{"formula": "beta-gallium oxide", "sg": "C2/m", "case": "Fe_Ga defect, octahedral Ga site, charge state +1, 2 unpaired electrons, no free-carrier scattering, 1×10²⁰ cm⁻³, direction-averaged", "xc": "PBEsol (partly with r2SCAN force constants) + T-matrix and Boltzmann transport", "remark": "the same calculation in r2SCAN missed its lab check on dopants that give free carriers; the defect's scattering is probably a little low; leaves out scattering by the defect's spin or reorientation; the change in the bonds probably reaches beyond the atoms calculated; probably a little high, from the phonon mesh; sensitive to a small gap between the defect's levels", "reduction of the lattice thermal conductivity at 300 K [%]": 5.4, "added thermal resistivity at 300 K [m K/kW]": 3.4}